According to HISS, a H_{i}-La_{Hf} pair in m-HfO2 (spin magnetic moments of 2 and 1 μB in charge states +2 and +1, respectively) (remark: the same atoms are lower as another defect; such values missed their lab check) has a vertical transition energy for radiative electron capture, initial charge state +2 of 4.31 eV.